Simulation summary

* PtCuAl2 (P-6m2): PET-OMAD-S (machine-learned potential) (remark: without LO-TO splitting) highest optical phonon frequency at Γ 343 cm-1
* InBN2 (P-4m2): PET-OMAD-S (machine-learned potential) shear modulus (VRH average) 118.8 GPa, E_VRH 300.7 GPa, Γ-point frequency of the computational cell's topmost phonon branch 889.6 cm-1, Poisson's ratio (Voigt–Reuss–Hill average) 0.265, longitudinal sound velocity v_l (polycrystalline) 7.609 km/s, aggregate shear-wave velocity V_S 4.300 km/s